First-principles data

V2CuSn [P21/m] was studied in DFT-r2SCAN, where its calculated band gap equals 0.00 eV.
Within DFT-r2SCAN, BaZn$_{2}$S$_{3}$ [#29] is found to have a calculated band gap of 1.48 eV.
Fe$_{3}$NbO$_{6}$ [#9] was studied in DFT-HSE06, where its calculated band gap equals 0.95 eV.
Within DFT-HSE06, Na$_{15}$CaIn$_{4}$O$_{9}$F$_{11}$ [#6] is found to have a calculated band gap of 1.74 eV.
BaTiAs$_{2}$ [#64] was studied in DFT-r2SCAN, where its calculated band gap equals 0.00 eV.
Within r2SCAN+U, BiFe$_{4}$SbO$_{9}$ [#26] is found to have a calculated band gap of 2.55 eV.
Mn$_{3}$B [#11] was studied in DFT-r2SCAN, where its calculated band gap equals 0.00 eV.
Ac2Ge3O9 [I23] was studied in DFT-HSE06, where its calculated band gap equals 3.46 eV.
Within DFT-PBEsol, Ca$_{2}$Fe$_{3}$RhAs$_{4}$ [#132] is found to have a calculated band gap of 0.00 eV.
Within r2SCAN+rVV10, ScS2 [C2/c] is found to have a calculated band gap of 0.75 eV.
YPSe$_{3}$ [#62] was studied in r2SCAN+rVV10, where its calculated band gap equals 1.18 eV.
Within r2SCAN+rVV10, Cu3SF [P213] is found to have a calculated band gap of 1.05 eV.